DFT results

Crystal; Method; Remark; Electron barrier height [eV]; Hole barrier height [eV]
tetragonal FePd(001) deposited on SiO₂(100) [P4₁2₁2]; r2SCAN+rVV10 with HSE06 band edges; this method failed a lab check: a barrier's change between two metals on one substrate; 2.93; 4.62